Simulation summary

We ran PBEsol on HSE06 geometries on a N–H defect pair (N_O–Hᵢ) in wurtzite ZnO (charge +1, spin 1/2, about Cs symmetry, nucleus: Zn with 3 O at 1.90 to 1.93 Å and 1 H at 2.09 Å, 2.76 Å from the atom with the most spin) (remark: the isotropic part lacks core polarization) and found that its a_iso(⁶⁷Zn) is -4.23 MHz and its axial component (A∥ − A_iso)/2 of the ⁶⁷Zn hyperfine tensor is 0.58 MHz.

When Al on Ga's site next to interstitial F in InGaZnO4 in P2/m (Ga and Zn ordered in rows, charge 0, spin 1/2, about C1 symmetry, nucleus: Zn with 5 O at 1.96 to 2.20 Å, 2.2 Å from the atom with the most spin) is calculated with HSE (remark: the isotropic part lacks core polarization), the a_iso(⁶⁷Zn) is -20.6 MHz and the axial component (A∥ − A_iso)/2 of the ⁶⁷Zn hyperfine tensor is 1.14 MHz.